Simulation summary

Formula	Case	Functional	Remark	Result
bare W(110)	F atom (in F3W; bonded to W, and to W of the surface; one of 2 alike) of the adsorbed product of the step WF4* → WF3* + F* (earlier: WF6 dissociates at its bond to F, then the fragment gives F to the face), coverage 0.88 per nm²	r²SCAN+rVV10	the product may have lower forms	bond length d(F-W) 2.01 Å; F–W bond length to the surface 2.14 Å; height relative to the topmost heavy atom of the surface before adsorption 2.2 Å
amorphous HfO2 with 6.7 F per nm²	F atom (bonded to W; one of 3 alike) of intact adsorbed WF6, coverage 0.84 per nm²	r²SCAN+rVV10	one small patch, and a learned potential made the glass; the surface is metastable, as it has a lower form; a bond of the surface opens	bond length d(F-W) 1.84 Å; height relative to the topmost heavy atom of the surface before adsorption 0.4 Å